crystal  method  remark  fragmentation energy at 0 K [eV]
the gas-phase dissociation TaMeCl⁻ → TaMe⁻ + Cl  ωB97M-V//ωB97X-D3(BJ)  not checked against measurements; a ground state's spin is unsure  5.52
unimolecular decomposition of the isolated SbCl3(OH2) cation to SbCl3 + H2O⁺  ωB97M-V//ωB97X-D3(BJ)  not checked against measurements  3.13
HfClBr3⁺ → Br⁺ + HfClBr2 in the gas phase  ωB97M-V//ωB97X-D3(BJ)  not checked against measurements  5.65
NCO⁻ loss from Si(NCO)3⁻ to form Si(NCO)2 in the gas phase  ωB97M-V//ωB97X-D3(BJ)  not checked against measurements  2.55